Q: What does DFT (r2SCAN) give for Sc<sub>6</sub>Al<sub>2</sub>N (scandium aluminum nitride) (space group Fm-3m, No. 225)?
A: The wavelength at the reflectance minimum is 550 nm and the dip reflectance is 46 %.

Task: estimate the DFT (r2SCAN) result for LaPd<sub>6</sub>As<sub>4</sub> (lanthanum palladium arsenide) (space group P-6m2, No. 187).
Answer: wavelength at the reflectance minimum 500 nm and dip reflectance 39 %

Q: What does DFT (r2SCAN) give for ScRuPdGa intermetallic (space group F-43m, No. 216)?
A: The wavelength at the reflectance minimum is 560 nm and the dip reflectance is 42 %.

Task: estimate the DFT (r2SCAN) result for Ba<sub>3</sub>Au<sub>2</sub>Sn<sub>7</sub> intermetallic (space group Cmmm, No. 65).
Answer: wavelength at the reflectance minimum 410 nm and dip reflectance 49 %

Task: estimate the DFT (r2SCAN) result for LaNiAgSn<sub>2</sub> intermetallic (space group P4/nmm, No. 129).
Answer: wavelength at the reflectance minimum 460 nm and dip reflectance 42 %

Q: What does DFT (r2SCAN) give for Ho5Si3C (space group P63/mcm)?
A: The wavelength at the reflectance minimum is 670 nm and the dip reflectance is 41 %.

Q: What does DFT (r2SCAN) give for Y2Pd2In (space group C2/c)?
A: The wavelength at the reflectance minimum is 400 nm and the dip reflectance is 34 %.

Task: estimate the DFT (r2SCAN) result for Heusler Pd<sub>2</sub>MnGe (space group Fm-3m, No. 225).
Answer: wavelength at the reflectance minimum 500 nm and dip reflectance 30 %